## orthorhombic Hf₀.₅Zr₀.₅O₂ sandwiched between two TiN(111) electrodes with 5.6 extra O/nm², Ti atom (bonded to 1 H at 1.74 Å and 5 N at 2.14 to 2.20 Å; bonded to the added H; 2.3 Å into the electrode from the electrode's outer plane that the polarization points towards) at interstitial H (2.6 Å into the electrode from the electrode's outer plane that the polarization points towards) in a stack
DFT-r2SCAN results
remark: one small model of the interface; the oxide has a head-to-head domain wall
Ti Bader charge (ground state): 1.74 e